cubic Cs$_{2}$SiH$_{6}$ in Fm-3m, No. 225, uniaxial [001] strain of -2% by HSE06 hybrid DFT -> crystallographic density D$_{x}$ 3.230 g cm⁻³, avg. NN distance r$_{NN}$ 1.926 Å, minimum distance from Si to its nearest neighbors 1.605 Å, maximum distance from Si to its first-shell neighbors 1.607 Å, average lateral strain 0.583 %